{"compound": "clean Ge(111)-2×2 adatom surface", "system": "reaction GeH3SiH3(g) → GeH2SiH3* + H* (dissociative adsorption; GeH2SiH3 goes to the Ge rest atom and H to the Ge adatom) at an adatom and the nearest rest atom (bare Ge and bare Ge), 1.66 nm² cell", "method": "transition-state theory on RPBE//r2SCAN+rVV10", "remark": "r2SCAN+rVV10 missed its lab check on barriers; a lower path may exist", "log10 of the rate of crossing the barrier in s⁻¹ (from the gas at 1 Torr, per free site, 300 °C)": -9.1, "log10 of the rate of crossing the barrier in s⁻¹ (from the gas at 1 Torr, per free site, 400 °C)": -7.5, "log10 of the rate of crossing the barrier in s⁻¹ (from the gas at 1 Torr, per free site, 500 °C)": -6.4}
{"compound": "a-SiO₂ with 4.1 F/nm²", "system": "ligand transfer F* + HI → I* + HF, which hands I to a top Si atom (originally bonded to 3 O and 1 F), 1.45 nm² cell", "method": "transition-state theory on r2SCAN+rVV10", "remark": "this method missed its lab check on barriers; one patch of a glass that a learned potential made; the surface is metastable, as it has a lower form", "log10 of the rate of crossing the barrier in s⁻¹ (from the gas at 1 Torr, per free site, 150 °C)": -17.8, "log10 of the rate of crossing the barrier in s⁻¹ (from the gas at 1 Torr, per free site, 250 °C)": -14.0, "log10 of the rate of crossing the barrier in s⁻¹ (from the gas at 1 Torr, per free site, 350 °C)": -11.3, "log10 of the rate constant of crossing the barrier in s⁻¹ (from the adsorbed state, 150 °C)": -11.3, "log10 of the rate constant of crossing the barrier in s⁻¹ (from the adsorbed state, 250 °C)": -6.9, "log10 of the rate constant of crossing the barrier in s⁻¹ (from the adsorbed state, 350 °C)": -3.9}
{"compound": "α-Al₂O₃(0001), hydroxylated, 15.3 bridging OH groups/nm²", "system": "reaction Fe(CO)5 → Fe(CO)4* + CO (neutral ligand's displacement), 1.37 nm² cell", "method": "transition-state theory on HSE06-D3(BJ)//r2SCAN+rVV10", "remark": "not checked against measurements", "log10 of the rate of crossing the barrier in s⁻¹ (from the gas at 1 Torr, per free site, 100 °C)": -13.4, "log10 of the rate of crossing the barrier in s⁻¹ (from the gas at 1 Torr, per free site, 200 °C)": -10.2, "log10 of the rate of crossing the barrier in s⁻¹ (from the gas at 1 Torr, per free site, 300 °C)": -8.1, "log10 of the rate of crossing the barrier in s⁻¹ (from the gas at 1 Torr, per free site, 400 °C)": -6.6, "log10 of the rate constant of crossing the barrier in s⁻¹ (from the adsorbed state, 100 °C)": -10.0, "log10 of the rate constant of crossing the barrier in s⁻¹ (from the adsorbed state, 200 °C)": -5.0}
{"compound": "β-Ga₂O₃(010), bare", "system": "reaction H2 → H* + H* (dissociative adsorption), 1.37 nm² cell", "method": "transition-state theory on HSE06-D3(BJ)//r2SCAN+rVV10", "remark": "r2SCAN+rVV10 missed its lab check on barriers", "log10 of the rate of crossing the barrier in s⁻¹ (from the gas at 1 Torr, per free site, 100 °C)": 5.1, "log10 of the rate of crossing the barrier in s⁻¹ (from the gas at 1 Torr, per free site, 200 °C)": 4.7, "log10 of the rate of crossing the barrier in s⁻¹ (from the gas at 1 Torr, per free site, 300 °C)": 4.5, "log10 of the rate of crossing the barrier in s⁻¹ (from the gas at 1 Torr, per free site, 400 °C)": 4.3, "log10 of the rate constant of crossing the barrier in s⁻¹ (from the adsorbed state, 100 °C)": 11.4, "log10 of the rate constant of crossing the barrier in s⁻¹ (from the adsorbed state, 200 °C)": 11.5}
{"compound": "silicon (100) surface in the 2×1 reconstruction with one hydrogen atom at each end of every dimer", "system": "etch step Br2(g) → Br (on a further Si and a further Si) + Br (on a further Si), with the surface's Si-Si parted (the first reaction of Br2 near the Si-Si back bond of (*Si)2SiBr2; once the site has reacted with 1 HBr), 1.18 nm² cell", "method": "transition-state theory on HSE06-D3(BJ)//r2SCAN+rVV10", "remark": "r2SCAN+rVV10 missed its lab check on barriers; a lower path may exist; another bond may react more easily", "log10 of the rate of crossing the barrier in s⁻¹ (from the gas at 1 Torr, per free site, 25 °C)": -1.0, "log10 of the rate of crossing the barrier in s⁻¹ (from the gas at 1 Torr, per free site, 250 °C)": 0.2, "log10 of the rate of crossing the barrier in s⁻¹ (from the gas at 1 Torr, per free site, 600 °C)": 0.9, "log10 of the rate constant of crossing the barrier in s⁻¹ (from the adsorbed state, 25 °C)": 2.2, "log10 of the rate constant of crossing the barrier in s⁻¹ (from the adsorbed state, 250 °C)": 6.3, "log10 of the rate constant of crossing the barrier in s⁻¹ (from the adsorbed state, 600 °C)": 8.5}
{"compound": "clean InN(101̄0) surface", "system": "reaction SiH4(g) → SiH3* + H* (dissociative adsorption; SiH3 goes to the In atom and H to the N atom) at two top atoms that face each other across a trough (bare In and bare N), 1.61 nm² cell", "method": "transition-state theory on rev-vdW-DF2//r2SCAN+rVV10", "remark": "r2SCAN+rVV10 missed its lab check on barriers; a lower path may exist", "log10 of the rate of crossing the barrier in s⁻¹ (from the gas at 1 Torr, per free site, 400 °C)": 2.7, "log10 of the rate of crossing the barrier in s⁻¹ (from the gas at 1 Torr, per free site, 550 °C)": 2.9, "log10 of the rate of crossing the barrier in s⁻¹ (from the gas at 1 Torr, per free site, 700 °C)": 3.0, "log10 of the rate constant of crossing the barrier in s⁻¹ (from the adsorbed state, 400 °C)": 9.7, "log10 of the rate constant of crossing the barrier in s⁻¹ (from the adsorbed state, 550 °C)": 10.2, "log10 of the rate constant of crossing the barrier in s⁻¹ (from the adsorbed state, 700 °C)": 10.6}
{"compound": "(100) surface of Si₀.₅Ge₀.₅ in the 2×1 reconstruction with one H at each end of every dimer", "system": "etch step (*Ge)(*Si)Ge(OH)2 + H2O(g) → (*Si)Ge(OH)3 + *GeH (H2O breaking the Ge-Ge back bond; once the site has reacted with 1 H2O), at the Ge that starts bonded to O at 1.79, O at 1.80, Si at 2.40 and Ge at 2.44 Å, whose 2.44 Å bond breaks, 1.22 nm² cell", "method": "transition-state theory on rev-vdW-DF2//r2SCAN+rVV10", "remark": "r2SCAN+rVV10 missed its lab check on barriers; one random arrangement of the alloy", "log10 of the rate of crossing the barrier in s⁻¹ (from the gas at 1 Torr, per free site, 25 °C)": -16.4, "log10 of the rate of crossing the barrier in s⁻¹ (from the gas at 1 Torr, per free site, 250 °C)": -8.4, "log10 of the rate of crossing the barrier in s⁻¹ (from the gas at 1 Torr, per free site, 600 °C)": -4.0, "log10 of the rate constant of crossing the barrier in s⁻¹ (from the adsorbed state, 25 °C)": -12.9, "log10 of the rate constant of crossing the barrier in s⁻¹ (from the adsorbed state, 250 °C)": -2.0, "log10 of the rate constant of crossing the barrier in s⁻¹ (from the adsorbed state, 600 °C)": 3.8}
{"compound": "H-covered AlN(0001)-2×2 with N adatoms", "system": "reaction CH3(g) + H* → CH4(g) (abstraction by a radical) at a surface N adatom, 1.00 nm² cell", "method": "transition-state theory on r2SCAN+rVV10", "remark": "this method missed its lab check on barriers; a higher saddle may lie on the way; the barrier may be largely the molecule's release from another site", "log10 of the rate of crossing the barrier in s⁻¹ (from the gas at 1 Torr, per free site, 1100 °C)": 2.3, "log10 of the rate of crossing the barrier in s⁻¹ (from the gas at 1 Torr, per free site, 1350 °C)": 2.7, "log10 of the rate of crossing the barrier in s⁻¹ (from the gas at 1 Torr, per free site, 1600 °C)": 3.0}